Calculated properties

amorphous oxide of In and Ga in the atomic ratio 1:5, Ga atom (with a share of the trapped electrons; neighbours O at 1.92, 1.93, 1.97 and 2.11 Å; nearest metal Ga at 2.50 Å; 1.78 Å from the defect) at an O vacancy holding one H (charge -1; as H on metal; the missing O was bonded to 3 Ga; nearest metals Ga at 1.8 Å, Ga at 1.8 Å, Ga at 2.0 Å, Ga at 3.3 Å and Ga at 3.6 Å)
functional: LAK ΔSCF on r2SCAN geometries
remark: not checked against measurements; a learned potential made the glass; metals trap two of the electrons, and in HSE06 such forms are almost never as stable as charge +1; without the cell's charged background, about 0.2 eV higher per unit of positive charge
gallium 2p core-level binding energy minus its mean value in the film without defects: -0.89 eV

SiO2/Al0.25Ga0.75N structure with polar interfaces, Ga atom (bonded to 3 N at 1.90 to 1.96 Å and 1 F at 1.99 Å; bonded to the added F; 0.9 Å into the Al0.25Ga0.75N from the interface at the metal face (0001) of Al0.25Ga0.75N) at a Ga dangling bond (backed by three N) with added F (charge 0; 0.2 Å into the Al0.25Ga0.75N from the interface at the metal face (0001) of Al0.25Ga0.75N) in a stack
functional: PBEsol ΔSCF on HSE06 geometries
remark: atoms' shifts narrowly missed their lab check; one small model of the interface
EB(Ga 2p, with defect) − EB(Ga 2p, same atom without defect): 0.99 eV
initial-state Ga 2p binding energy shift relative to the same atom in the defect-free structure: 0.76 eV
final-state relaxation contribution to the Ga 2p BE shift vs. the same atom with no defect: 0.23 eV

a-In–Ga–Zn–O with cation ratio In:Ga:Zn = 2:3:1, Ga atom (neighbours O at 1.83, 1.84 and 1.85 Å; H at 1.62 Å; nearest metal Ga at 3.19 Å; 1.62 Å from the defect) at an O vacancy holding one H (charge +1; as H on metal; the missing O was bonded to 2 In and 2 Ga; nearest metals Ga at 1.9 Å, In at 2.3 Å, Ga at 2.5 Å, In at 2.8 Å and Ga at 3.6 Å)
functional: HSE06 ΔSCF on r2SCAN geometries
remark: not checked against measurements; a learned potential made the glass; without the cell's charged background, about 0.2 eV higher per unit of positive charge
gallium 2p core-level binding energy minus its mean value in the film without defects: -0.23 eV

amorphous oxide of Ga and Zn in the atomic ratio 1:2, Ga atom (neighbours O at 1.81, 1.84, 1.84 and 1.89 Å; nearest metal Zn at 2.74 Å), quenched sample no. 4, free of defects
functional: HSE06 ΔSCF on r2SCAN geometries
remark: not checked against measurements; a learned potential made the glass
gallium 2p core-level binding energy minus its mean value in the film without defects: -0.12 eV

a-In–Ga–Zn–O with cation ratio In:Ga:Zn = 3:2:1, Ga atom (with a share of the trapped electrons; neighbours O at 1.88, 1.91 and 1.94 Å; nearest metal Ga at 2.38 Å; 1.73 Å from the defect) at an O vacancy holding one H (charge -1; as H on metal; the missing O was bonded to 2 In and 2 Ga; nearest metals Ga at 1.6 Å, Ga at 1.7 Å, In at 2.5 Å, In at 2.9 Å and In at 3.5 Å)
functional: LAK ΔSCF on r2SCAN geometries
remark: not checked against measurements; a learned potential made the glass; metals trap two of the electrons, and in HSE06 such forms are almost never as stable as charge +1; includes a lasting rearrangement of the glass; without the cell's charged background, about 0.2 eV higher per unit of positive charge
gallium 2p core-level binding energy minus its mean value in the film without defects: -0.36 eV

amorphous In-Ga oxide (In:Ga = 1:2), Ga atom (with a share of the trapped electrons; neighbours O at 1.88, 1.90 and 1.92 Å; nearest metal In at 2.60 Å; 2.47 Å from the defect) at interstitial H (charge -1; as a hydroxyl; nearest metals Ga at 2.5 Å, Ga at 2.6 Å, In at 2.8 Å, In at 3.0 Å and In at 3.1 Å)
functional: r2SCAN ΔSCF
remark: not checked against measurements; a learned potential made the glass; metals trap two of the electrons, and in HSE06 such forms are almost never as stable as charge +1; includes a lasting rearrangement of the glass; without the cell's charged background, about 0.2 eV higher per unit of positive charge
gallium 2p core-level binding energy minus its mean value in the film without defects: -0.01 eV

a-InGaZnO4 (cooling rate 3 K/ps), Ga atom (with a share of the trapped electrons; neighbours O at 1.93, 2.03, 2.03 and 2.07 Å; nearest metal Ga at 2.60 Å; 1.21 Å from the defect) at an O vacancy with one H 3.7 Å away (charge -1; as H on metal; the missing O was bonded to 1 In, 1 Ga and 2 Zn; the metals nearest to the vacant site are Ga at 1.2 Å, Ga at 1.7 Å, Ga at 2.8 Å, Zn at 3.0 Å and In at 3.3 Å)
functional: r2SCAN ΔSCF
remark: not checked against measurements; a learned potential made the glass; it may ionize in a larger cell; metals trap two of the electrons, and in HSE06 such forms are almost never as stable as charge +1; without the cell's charged background, about 0.2 eV higher per unit of positive charge
gallium 2p core-level binding energy minus its mean value in the film without defects: -0.46 eV

amorphous oxide of In and Ga in the atomic ratio 1:1, metal with a share of the trapped electrons at an O vacancy (charge 0)
functional: r2SCAN ΔSCF
remark: not checked against measurements; a learned potential made the glass; some sites may ionize in a larger cell; some sites aren't minima in HSE06; some sites include a lasting rearrangement of the glass
Ga 2p core-level shift (CLS) averaged over 30 Ga sites and referenced to the mean Ga binding energy in the defect-free film: -0.45 eV
minimum Ga 2p core-level shift (CLS) across 30 Ga sites, referenced to the mean Ga binding energy in the defect-free film: -1.03 eV
Eb(Ga 2p, highest of 30 Ga sites) − Eb(Ga 2p, defect-free film mean): -0.09 eV
Ga 2p XPS BE shift variability between sites where the probed atom is Ga (1 SD, n = 30): 0.23 eV
mean shift in Ga 2p core-electron binding energy (ΔCEBE) across the 24 sites whose first coordination shell is 3 O, measured from the Ga average in the defect-free film: -0.44 eV
mean shift in Ga 2p core-electron binding energy (ΔCEBE) across the 6 sites whose first coordination shell is 4 O, measured from the Ga average in the defect-free film: -0.51 eV

cubic gallium(III) arsenide, Be-Ga pair (Be_Ga–Ga_As), charge -1, atom: Ga with 3 Ga at 2.38 Å, part of the defect
functional: HSE06 ΔSCF on r2SCAN geometries
remark: such values missed their lab check, which had only other elements; one k-point can split like atoms by about 0.3 eV
Ga 2p core-level binding energy shift from the defect-free crystal: -0.99 eV

a-In–Ga–Zn–O with cation ratio In:Ga:Zn = 1:4:1, Ga atom (with a share of the trapped electrons; neighbours O at 1.96, 2.01 and 2.03 Å; nearest metal Ga at 3.11 Å; 1.55 Å from the defect) at an O vacancy (charge 0; the missing O was bonded to 1 In and 3 Ga; nearest metals Ga at 1.5 Å, Ga at 2.0 Å, Ga at 2.4 Å, In at 2.5 Å and Ga at 3.2 Å)
functional: LAK ΔSCF on r2SCAN geometries
remark: not checked against measurements; a learned potential made the glass
gallium 2p core-level binding energy minus its mean value in the film without defects: -0.73 eV

amorphous oxide of Ga and Zn in the atomic ratio 5:1, Ga atom (neighbours O at 1.82, 1.82, 1.82 and 1.95 Å; nearest metal Ga at 3.00 Å; 2.41 Å from the defect) at interstitial H (charge +1; as a hydroxyl; nearest metals Ga at 2.4 Å, Ga at 2.4 Å, Ga at 2.4 Å, Ga at 2.5 Å and Ga at 2.9 Å)
functional: r2SCAN ΔSCF
remark: not checked against measurements; a learned potential made the glass; without the cell's charged background, about 0.2 eV higher per unit of positive charge
gallium 2p core-level binding energy minus its mean value in the film without defects: 0.46 eV

amorphous Ga-Zn oxide (Ga:Zn = 2:1), Ga atom (neighbours O at 1.78, 1.87, 1.87 and 1.94 Å; nearest metal Zn at 2.83 Å; 1.91 Å from the defect) at an O vacancy (charge +2; the missing O was bonded to 3 Ga; nearest metals Ga at 1.7 Å, Ga at 1.9 Å, Ga at 2.5 Å, Ga at 3.3 Å and Zn at 3.3 Å)
functional: r2SCAN ΔSCF
remark: not checked against measurements; a learned potential made the glass; includes a lasting rearrangement of the glass; without the cell's charged background, about 0.2 eV higher per unit of positive charge
gallium 2p core-level binding energy minus its mean value in the film without defects: 0.29 eV